Simulation summary

Q: What does r2SCAN give for an O atom (bonded to 1 In, 1 Ga and 1 Zn; 3.48 Å from the defect) at an O vacancy holding one H (charge +1; as H on metal; the missing O was bonded to 2 In and 2 Zn; nearest metals In at 2.0 Å, Zn at 2.2 Å, In at 2.3 Å, Zn at 2.6 Å and In at 3.4 Å) in amorphous indium gallium zinc oxide with an atomic ratio of In:Ga:Zn = 4:2:3 (remark: such values missed their lab check; a learned potential made the glass)?
A: The oxygen-17 quadrupolar coupling C_Q is 4.97 MHz and the asymmetry ηQ of the quadrupole coupling tensor is 0.46.

Q: What does r2SCAN+rVV10 give for a freestanding anatase (I41/amd) TiO2 (112) slab with 6 cation layers (with 1 × (O replaced by 2 F) on each face per 29 Å² cell) (remark: not checked against measurements)?
A: The σ_surf along the 5.34 Å cell vector (tension-positive convention) is -0.59 N/m, the surface stress f⊥ (perpendicular to the 5.34 Å cell edge, positive for tension) is 0.01 N/m and the magnitude of the surface shear stress along the 5.34 Å cell edge is 0.49 N/m.

Q: What does ωB97M-V//ωB97X-D3(BJ) give for gaseous GaH(AsH3) (name: (arsine)hydridogallium) (remark: not checked against measurements)?
A: The vertical IE is 7.86 eV, the ionization energy (adiabatic) is 7.45 eV, the vertical first electron affinity is 0.06 eV, the adiabatic electron affinity EA_ad is 0.14 eV and the first VDE of the corresponding monoanion is 0.26 eV.

Q: What does PBEsol on r2SCAN+rVV10 geometries give for a shorted capacitor of tetragonal (P4mm) BaTiO3 (001) between Fe(001) electrodes (17 cation planes thick, ending in TiO2, bcc Fe strained to fit the film, abrupt single-domain model) (remark: not checked against measurements; carriers spilled into the film in r2SCAN+rVV10, so barriers and fields reflect a pinned band edge, not the interface)?
A: The out-of-plane electric field in the film (negative when opposite to the polarization) is -0.9 MV/cm.

Q: What does ωB97X-D3(BJ) give for gaseous CCl2I2⁺ (doublet, rearranged, cation of: dichlorodiiodomethane)?
A: The zero-point vibrational energy is 0.222 eV, the lowest harmonic frequency is 140 cm^-1 and the highest harmonic frequency ω_max is 893 cm^-1.

Task: estimate the LAK on r2SCAN geometries result for a Ga atom (neighbours O at 1.85, 1.92, 1.94, 2.01 and 2.02 Å; nearest metal Ga at 3.01 Å; 4.06 Å from the defect) at an O vacancy (charge +1; the missing O was bonded to 3 Ga; nearest metals Ga at 1.5 Å, Ga at 1.9 Å, Ga at 2.2 Å, Ga at 3.2 Å and Ga at 3.6 Å) in gallium zinc oxide (amorphous, 5 Ga per 1 Zn) (remark: a learned potential made the glass; this form is never the stable one in HSE06).
Answer: integrated s spin density within the atom's PAW sphere 0.001 electrons, p component of the local spin magnetization in the PAW sphere 0.003 electrons and atomic d spin population ρd within the PAW radius 0.001 electrons

Task: estimate the scalar-relativistic r2SCAN result for an isolated pair of neutral Zr and Tl atoms (lowest electronic state found, positive if the Tl end is positive).
Answer: dipole moment at R = 1.4 Å -0.89 D, dipole moment at R = 1.5 Å -1.12 D, dipole moment at R = 1.6 Å -3.14 D, dipole moment at R = 1.8 Å -2.38 D, dipole moment at R = 2 Å -1.77 D and dipole moment at R = 2.2 Å -1.90 D

Q: What does r2SCAN on r2SCAN+rVV10 geometries give for a free-standing rock-salt (Fm-3m) MgO(210) slab with 16 cation layers (2×1 cell, with 2 H2O taken up on each face per 39 Å² cell) (remark: not checked against measurements)?
A: The energy relative to the bulk rock salt (Fm-3m) phase and free H2O at 0 K is 37.5 meV per cation.